First-principles data

ZnGa8Al2 (C2/m)
functional: r²SCAN
unscreened plasma energy of free electrons: 8.06 eV
least unscreened plasma energy over polarisations: 7.27 eV
lowest plasmon: 13.91 eV
plasmonic quality −ε1/ε2 at 633 nm: 1.8
sunlight absorbed by an opaque piece: 12 %
daylight through a 10 nm film: 9 %

AuMg8Sn2 (Immm)
functional: r²SCAN
unscreened plasma energy of free electrons: 4.29 eV
least unscreened plasma energy over polarisations: 3.79 eV
lowest plasmon: 11.76 eV
plasmonic quality −ε1/ε2 at 633 nm: 0.29
sunlight absorbed by an opaque piece: 31 %
daylight through a 10 nm film: 9 %

PtRhW (I4mm)
functional: r²SCAN
unscreened plasma energy of free electrons: 6.65 eV
least unscreened plasma energy over polarisations: 3.73 eV
lowest plasmon: 13.70 eV
plasmonic quality −ε1/ε2 at 633 nm: 0.50
sunlight absorbed by an opaque piece: 29 %
daylight through a 10 nm film: 14 %

FeSrY3 (Pm-3m)
functional: r²SCAN
unscreened plasma energy of free electrons: 2.87 eV
lowest plasmon: 10.53 eV
plasmonic quality −ε1/ε2 at 633 nm: 0.16
sunlight absorbed by an opaque piece: 45 %
daylight through a 10 nm film: 33 %
mean interband ε2 from 800 to 2500 nm: 25

CuGa5LaPt (Imm2)
functional: r²SCAN
unscreened plasma energy of free electrons: 4.53 eV
least unscreened plasma energy over polarisations: 4.02 eV
lowest plasmon: 13.96 eV
plasmonic quality −ε1/ε2 at 633 nm: 0.12
sunlight absorbed by an opaque piece: 36 %
daylight through a 10 nm film: 17 %

AuLa2NNi (P4/mmm)
functional: r²SCAN
unscreened plasma energy of free electrons: 4.51 eV
least unscreened plasma energy over polarisations: 4.29 eV
lowest plasmon: 10.38 eV
plasmonic quality −ε1/ε2 at 633 nm: 0.17
sunlight absorbed by an opaque piece: 44 %
daylight through a 10 nm film: 33 %

AgCa3Ga2 (Cmmm)
functional: r²SCAN
unscreened plasma energy of free electrons: 5.66 eV
least unscreened plasma energy over polarisations: 5.49 eV
lowest plasmon: 11.24 eV
plasmonic quality −ε1/ε2 at 633 nm: 0.84
sunlight absorbed by an opaque piece: 31 %
daylight through a 10 nm film: 44 %

Ru2Th (Fd-3m)
functional: r²SCAN
unscreened plasma energy of free electrons: 2.56 eV
lowest plasmon: 11.04 eV
plasmonic quality −ε1/ε2 at 633 nm: 0.07
sunlight absorbed by an opaque piece: 33 %
daylight through a 10 nm film: 16 %
mean interband ε2 from 800 to 2500 nm: 86

La2AuZn4Al3 (P-4m2)
functional: r²SCAN
unscreened plasma energy of free electrons: 4.60 eV
least unscreened plasma energy over polarisations: 4.25 eV
lowest plasmon: 12.92 eV
plasmonic quality −ε1/ε2 at 633 nm: 0.14
sunlight absorbed by an opaque piece: 40 %
daylight through a 10 nm film: 23 %

AlLa4 (I4/m)
functional: r²SCAN
unscreened plasma energy of free electrons: 3.62 eV
least unscreened plasma energy over polarisations: 3.27 eV
lowest plasmon: 10.39 eV
plasmonic quality −ε1/ε2 at 633 nm: 0.56
sunlight absorbed by an opaque piece: 29 %
daylight through a 10 nm film: 17 %

CoMn6Ru (Cmmm)
functional: r²SCAN
unscreened plasma energy of free electrons: 3.05 eV
least unscreened plasma energy over polarisations: 2.76 eV
lowest plasmon: 13.19 eV
sunlight absorbed by an opaque piece: 44 %
daylight through a 10 nm film: 16 %
width of hyperbolic range: 0.00 eV

CuGe2LaMn (I-4m2)
functional: r²SCAN
unscreened plasma energy of free electrons: 3.62 eV
least unscreened plasma energy over polarisations: 3.54 eV
lowest plasmon: 14.79 eV
sunlight absorbed by an opaque piece: 50 %
daylight through a 10 nm film: 25 %
width of hyperbolic range: 0.00 eV

C2Nd2Re (Pnma)
functional: r²SCAN
unscreened plasma energy of free electrons: 2.42 eV
least unscreened plasma energy over polarisations: 1.95 eV
lowest plasmon: 15.41 eV
sunlight absorbed by an opaque piece: 53 %
daylight through a 10 nm film: 31 %
width of hyperbolic range: 0.00 eV

Ge2Pd7Sn (I4/mmm)
functional: r²SCAN
unscreened plasma energy of free electrons: 5.17 eV
least unscreened plasma energy over polarisations: 5.00 eV
plasmonic quality −ε1/ε2 at 633 nm: 0.26
sunlight absorbed by an opaque piece: 38 %
daylight through a 10 nm film: 25 %
width of hyperbolic range: 0.00 eV

CdLi4Pt2Zn (P-4m2)
functional: r²SCAN
unscreened plasma energy of free electrons: 5.84 eV
least unscreened plasma energy over polarisations: 5.74 eV
lowest plasmon: 7.13 eV
plasmonic quality −ε1/ε2 at 633 nm: 1.2
sunlight absorbed by an opaque piece: 28 %
daylight through a 10 nm film: 36 %

PtSY2 (R-3m)
functional: r²SCAN
unscreened plasma energy of free electrons: 3.84 eV
least unscreened plasma energy over polarisations: 3.70 eV
lowest plasmon: 12.54 eV
plasmonic quality −ε1/ε2 at 633 nm: 0.03
sunlight absorbed by an opaque piece: 55 %
daylight through a 10 nm film: 58 %

Au2Ba3Si4 (C2/m)
functional: r²SCAN
unscreened plasma energy of free electrons: 3.00 eV
least unscreened plasma energy over polarisations: 1.46 eV
lowest plasmon: 11.20 eV
sunlight absorbed by an opaque piece: 57 %
daylight through a 10 nm film: 48 %
width of hyperbolic range: 0.00 eV

Au2Ca2GaIn3 (Cm)
functional: r²SCAN
unscreened plasma energy of free electrons: 4.53 eV
least unscreened plasma energy over polarisations: 4.15 eV
lowest plasmon: 11.60 eV
plasmonic quality −ε1/ε2 at 633 nm: 0.11
sunlight absorbed by an opaque piece: 39 %
daylight through a 10 nm film: 21 %

Al2Ga2Pr (I4/mmm)
functional: r²SCAN
unscreened plasma energy of free electrons: 5.52 eV
least unscreened plasma energy over polarisations: 5.01 eV
lowest plasmon: 13.98 eV
plasmonic quality −ε1/ε2 at 633 nm: 0.14
sunlight absorbed by an opaque piece: 36 %
daylight through a 10 nm film: 17 %

delta-tantalum mononitride
functional: r²SCAN
unscreened plasma energy of free electrons: 10.99 eV
lowest plasmon: 17.70 eV
plasmonic quality −ε1/ε2 at 633 nm: 4.9
sunlight absorbed by an opaque piece: 7 %
daylight through a 10 nm film: 27 %
mean interband ε2 from 800 to 2500 nm: 15

Pd3SrZn9 (C2/m)
functional: r²SCAN
unscreened plasma energy of free electrons: 5.03 eV
least unscreened plasma energy over polarisations: 4.46 eV
lowest plasmon: 10.94 eV
plasmonic quality −ε1/ε2 at 633 nm: 1.2
sunlight absorbed by an opaque piece: 24 %
daylight through a 10 nm film: 33 %

Ca2Ga3Si (Cm)
functional: r²SCAN
unscreened plasma energy of free electrons: 3.76 eV
least unscreened plasma energy over polarisations: 3.20 eV
lowest plasmon: 13.55 eV
sunlight absorbed by an opaque piece: 44 %
daylight through a 10 nm film: 23 %
width of hyperbolic range: 0.00 eV

AsBi3Ni18S16 (I4/mmm)
functional: r²SCAN
unscreened plasma energy of free electrons: 1.77 eV
least unscreened plasma energy over polarisations: 1.53 eV
lowest plasmon: 21.02 eV
plasmonic quality −ε1/ε2 at 633 nm: 0.07
sunlight absorbed by an opaque piece: 44 %
daylight through a 10 nm film: 27 %

GaMg2Rh3 (P-3m1)
functional: r²SCAN
unscreened plasma energy of free electrons: 6.17 eV
least unscreened plasma energy over polarisations: 5.78 eV
lowest plasmon: 17.39 eV
plasmonic quality −ε1/ε2 at 633 nm: 0.20
sunlight absorbed by an opaque piece: 38 %
daylight through a 10 nm film: 32 %

AgSe6Sn3 (R3)
functional: r²SCAN+rVV10
unscreened plasma energy of free electrons: 1.83 eV
least unscreened plasma energy over polarisations: 1.17 eV
lowest plasmon: 16.73 eV
interband onset: 0.47 eV
sunlight absorbed by an opaque piece: 64 %
daylight through a 10 nm film: 36 %

Ir2La5Pt2 (Cmce)
functional: r²SCAN
unscreened plasma energy of free electrons: 2.27 eV
least unscreened plasma energy over polarisations: 1.66 eV
lowest plasmon: 11.39 eV
plasmonic quality −ε1/ε2 at 633 nm: 0.13
sunlight absorbed by an opaque piece: 42 %
daylight through a 10 nm film: 27 %

Mo5Ta (C2/m)
functional: r²SCAN
unscreened plasma energy of free electrons: 7.26 eV
least unscreened plasma energy over polarisations: 7.10 eV
lowest plasmon: 11.06 eV
plasmonic quality −ε1/ε2 at 633 nm: 0.02
sunlight absorbed by an opaque piece: 34 %
daylight through a 10 nm film: 15 %

IrMg8Pt2 (C2/m)
functional: r²SCAN
unscreened plasma energy of free electrons: 5.23 eV
least unscreened plasma energy over polarisations: 4.49 eV
lowest plasmon: 13.17 eV
plasmonic quality −ε1/ε2 at 633 nm: 0.87
sunlight absorbed by an opaque piece: 30 %
daylight through a 10 nm film: 33 %

Sr2GaSi3 (Pmm2)
functional: r²SCAN
unscreened plasma energy of free electrons: 4.36 eV
least unscreened plasma energy over polarisations: 2.95 eV
lowest plasmon: 1.96 eV
width of clear window above plasmon: 0.00 eV
sunlight absorbed by an opaque piece: 48 %
daylight through a 10 nm film: 53 %

RhTa2V3 (P63/mmc)
functional: r²SCAN
unscreened plasma energy of free electrons: 3.16 eV
least unscreened plasma energy over polarisations: 2.61 eV
lowest plasmon: 9.05 eV
sunlight absorbed by an opaque piece: 38 %
daylight through a 10 nm film: 14 %
width of hyperbolic range: 0.00 eV

ScAgZnSn (Pmmm)
functional: r²SCAN
unscreened plasma energy of free electrons: 5.70 eV
least unscreened plasma energy over polarisations: 5.44 eV
lowest plasmon: 12.87 eV
plasmonic quality −ε1/ε2 at 633 nm: 0.09
sunlight absorbed by an opaque piece: 39 %
daylight through a 10 nm film: 25 %

CoHfIn5 (P4/mmm)
functional: r²SCAN
unscreened plasma energy of free electrons: 4.54 eV
least unscreened plasma energy over polarisations: 3.06 eV
lowest plasmon: 12.68 eV
sunlight absorbed by an opaque piece: 42 %
daylight through a 10 nm film: 16 %
width of hyperbolic range: 0.00 eV